* MnIr4 in I4/m: HISS (remark: not the ground state) net magnetic moment 0.8 μB per atom